Within r2SCAN+rVV10, Bi on Se's site in wurtzite CdSe in P63mc is found to have a Bader charge of the Bi atom (defect charge +3) of 0.64 e, a Bader charge of the Bi atom (defect charge +1) of -0.12 e, a Bader charge of the Bi atom (defect charge 0) of -0.33 e and a Bader charge of the Bi atom (defect charge -1) of -0.51 e. Within DFT (r2SCAN), Bi on Zn's site in Zn4SeS3 in P-43m (an ordered alloy) is found to have a Bader charge of the Bi atom (defect charge +1) of 1.27 e and a Bader charge of the Bi atom (defect charge -1) of 0.64 e.